r2SCAN + Boltzmann transport gives nickeline (NiAs) [P63/mmc, No. 194] (remark: this method missed its lab check; the lattice has imaginary phonons at 295 K in one or more functionals) a phonon-limited resistivity at 373 K (along a) of 18.8 μΩ cm, a phonon-limited resistivity at 373 K (along c) of 19.2 μΩ cm and a phonon-limited resistivity at 373 K (averaged over directions) of 18.9 μΩ cm.
r2SCAN + spin-orbit coupling + Boltzmann transport gives Ni3Sn-type MoRh3 (remark: the same calculation in r2SCAN missed its lab check) a phonon-limited resistivity at 373 K (along a) of 26.4 μΩ cm, a phonon-limited resistivity at 373 K (along c) of 25.7 μΩ cm and a phonon-limited resistivity at 373 K (averaged over directions) of 26.2 μΩ cm.
RPBE + Boltzmann transport gives MnP-type NiSi [Pnma] (remark: the same calculation in r2SCAN missed its lab check) a phonon-limited resistivity at 373 K (along a) of 12.4 μΩ cm, a phonon-limited resistivity at 373 K (along b) of 14.0 μΩ cm, a phonon-limited resistivity at 373 K (along c) of 14.0 μΩ cm and a phonon-limited resistivity at 373 K (averaged over directions) of 13.4 μΩ cm.
RPBE + Boltzmann transport gives L10 PdZn [P4/mmm, No. 123] (remark: the same calculation in r2SCAN missed its lab check) a phonon-limited resistivity at 373 K (along a) of 7.03 μΩ cm, a phonon-limited resistivity at 373 K (along c) of 3.56 μΩ cm and a phonon-limited resistivity at 373 K (averaged over directions) of 5.31 μΩ cm.
RPBE + Boltzmann transport gives LaPd2Si2 [I4/mmm, No. 139] (remark: the same calculation in r2SCAN missed its lab check) a phonon-limited resistivity at 373 K (along a) of 34.8 μΩ cm, a phonon-limited resistivity at 373 K (along c) of 14.5 μΩ cm and a phonon-limited resistivity at 373 K (averaged over directions) of 23.7 μΩ cm.
r2SCAN + Boltzmann transport predicts that NiAs-type IrSn [P63/mmc, No. 194] (remark: this method missed its lab check) has a phonon-limited resistivity at 373 K (along a) of 9.98 μΩ cm, a phonon-limited resistivity at 373 K (along c) of 21.9 μΩ cm and a phonon-limited resistivity at 373 K (averaged over directions) of 12.2 μΩ cm.
r2SCAN + Boltzmann transport predicts that CaNi2Ge2 [I4/mmm] (remark: this method missed its lab check) has a phonon-limited resistivity at 373 K (along a) of 24.8 μΩ cm, a phonon-limited resistivity at 373 K (along c) of 21.0 μΩ cm and a phonon-limited resistivity at 373 K (averaged over directions) of 23.4 μΩ cm.
r2SCAN + Boltzmann transport gives LiPd [P-6m2, No. 187] (remark: this method missed its lab check) a phonon-limited resistivity at 373 K (along a) of 2.95 μΩ cm, a phonon-limited resistivity at 373 K (along c) of 12.3 μΩ cm and a phonon-limited resistivity at 373 K (averaged over directions) of 3.95 μΩ cm.
PBEsol + Boltzmann transport predicts that BaAg5 [P6/mmm] (remark: the same calculation in r2SCAN missed its lab check) has a phonon-limited resistivity at 373 K (along a) of 44.1 μΩ cm, a phonon-limited resistivity at 373 K (along c) of 14.7 μΩ cm and a phonon-limited resistivity at 373 K (averaged over directions) of 26.4 μΩ cm.
r2SCAN + Boltzmann transport predicts that Nb2B3 [Cmcm, No. 63] (remark: this method missed its lab check) has a phonon-limited resistivity at 373 K (along a) of 16.3 μΩ cm, a phonon-limited resistivity at 373 K (along b) of 22.6 μΩ cm, a phonon-limited resistivity at 373 K (along c) of 12.2 μΩ cm and a phonon-limited resistivity at 373 K (averaged over directions) of 16.0 μΩ cm.
r2SCAN + Boltzmann transport gives CaAg [Cmcm] (remark: this method missed its lab check) a phonon-limited resistivity at 373 K (along a) of 18.8 μΩ cm, a phonon-limited resistivity at 373 K (along b) of 16.9 μΩ cm, a phonon-limited resistivity at 373 K (along c) of 9.30 μΩ cm and a phonon-limited resistivity at 373 K (averaged over directions) of 13.6 μΩ cm.
RPBE + Boltzmann transport gives Pd2Be [I4/mmm] (remark: the same calculation in r2SCAN missed its lab check) a phonon-limited resistivity at 373 K (along a) of 4.27 μΩ cm, a phonon-limited resistivity at 373 K (along c) of 6.99 μΩ cm and a phonon-limited resistivity at 373 K (averaged over directions) of 4.91 μΩ cm.
r2SCAN + Boltzmann transport predicts that D022 VNi3 [I4/mmm] (remark: this method missed its lab check) has a phonon-limited resistivity at 373 K (along a) of 18.1 μΩ cm, a phonon-limited resistivity at 373 K (along c) of 16.8 μΩ cm and a phonon-limited resistivity at 373 K (averaged over directions) of 17.6 μΩ cm.
RPBE + Boltzmann transport gives CrB-type YSi [Cmcm] (remark: the same calculation in r2SCAN missed its lab check) a phonon-limited resistivity at 373 K (along a) of 96.3 μΩ cm, a phonon-limited resistivity at 373 K (along b) of 50.7 μΩ cm, a phonon-limited resistivity at 373 K (along c) of 15.8 μΩ cm and a phonon-limited resistivity at 373 K (averaged over directions) of 32.1 μΩ cm.
r2SCAN + Boltzmann transport gives TaPd2 [Immm, No. 71] (remark: this method missed its lab check; the phonons aren't converged) a phonon-limited resistivity at 373 K (along a) of 16.8 μΩ cm, a phonon-limited resistivity at 373 K (along b) of 15.2 μΩ cm, a phonon-limited resistivity at 373 K (along c) of 38.2 μΩ cm and a phonon-limited resistivity at 373 K (averaged over directions) of 19.8 μΩ cm.
r2SCAN + Boltzmann transport predicts that LuSi [Cmcm] (remark: this method missed its lab check) has a phonon-limited resistivity at 373 K (along a) of 66.7 μΩ cm, a phonon-limited resistivity at 373 K (along b) of 40.2 μΩ cm, a phonon-limited resistivity at 373 K (along c) of 12.1 μΩ cm and a phonon-limited resistivity at 373 K (averaged over directions) of 24.5 μΩ cm.
PBEsol + Boltzmann transport predicts that CaNiN [P42/mmc, No. 131] (remark: the same calculation in r2SCAN missed its lab check) has a phonon-limited resistivity at 373 K (along a) of 3.76 μΩ cm, a phonon-limited resistivity at 373 K (along c) of 134 μΩ cm and a phonon-limited resistivity at 373 K (averaged over directions) of 5.56 μΩ cm.
r2SCAN + spin-orbit coupling + Boltzmann transport gives Ta2N [P-3m1, No. 164] (remark: the same calculation in r2SCAN missed its lab check) a phonon-limited resistivity at 373 K (along a) of 32.4 μΩ cm, a phonon-limited resistivity at 373 K (along c) of 17.7 μΩ cm and a phonon-limited resistivity at 373 K (averaged over directions) of 25.4 μΩ cm.
PBEsol + Boltzmann transport gives Nb3Be2 [P4/mbm] (remark: the same calculation in r2SCAN missed its lab check; the mean free path is too short for Boltzmann transport to be reliable) a phonon-limited resistivity at 373 K (along a) of 62.2 μΩ cm, a phonon-limited resistivity at 373 K (along c) of 35.9 μΩ cm and a phonon-limited resistivity at 373 K (averaged over directions) of 50.0 μΩ cm.
PBEsol + Boltzmann transport predicts that Mg2Ni3Si [R-3m, No. 166] (remark: the same calculation in r2SCAN missed its lab check) has a phonon-limited resistivity at 373 K (along a) of 31.7 μΩ cm, a phonon-limited resistivity at 373 K (along c) of 8.99 μΩ cm and a phonon-limited resistivity at 373 K (averaged over directions) of 17.2 μΩ cm.
r2SCAN + Boltzmann transport gives V2AlC MAX phase [P63/mmc, No. 194] (remark: this method missed its lab check) a phonon-limited resistivity at 373 K (along a) of 18.8 μΩ cm, a phonon-limited resistivity at 373 K (along c) of 82.0 μΩ cm and a phonon-limited resistivity at 373 K (averaged over directions) of 25.3 μΩ cm.
RPBE + Boltzmann transport predicts that LuPdIn [P-62m, No. 189] (remark: the same calculation in r2SCAN missed its lab check) has a phonon-limited resistivity at 373 K (along a) of 70.6 μΩ cm, a phonon-limited resistivity at 373 K (along c) of 32.2 μΩ cm and a phonon-limited resistivity at 373 K (averaged over directions) of 50.6 μΩ cm.
r2SCAN + Boltzmann transport gives α-ThSi2-type LaSi2 [I41/amd] (remark: this method missed its lab check) a phonon-limited resistivity at 373 K (along a) of 28.8 μΩ cm, a phonon-limited resistivity at 373 K (along c) of 30.7 μΩ cm and a phonon-limited resistivity at 373 K (averaged over directions) of 29.4 μΩ cm.
r2SCAN + spin-orbit coupling + Boltzmann transport gives β-WB [Cmcm, No. 63] (remark: the same calculation in r2SCAN missed its lab check) a phonon-limited resistivity at 373 K (along a) of 24.7 μΩ cm, a phonon-limited resistivity at 373 K (along b) of 18.0 μΩ cm, a phonon-limited resistivity at 373 K (along c) of 16.2 μΩ cm and a phonon-limited resistivity at 373 K (averaged over directions) of 19.0 μΩ cm.